Calculated properties

Compound; Symmetry; Theory; Result
CsRbGa₂As₂O₇; Imm2; HSE06; "computed least direct gap 5.09 eV; computed band gap with spin-orbit coupling 4.96 eV"
CrNi7; Fm-3m; r2SCAN; "colour CIELAB (L*) 84; colour CIELAB (a*) -1; colour CIELAB (b*) 6; colour CIELAB (C*) 6"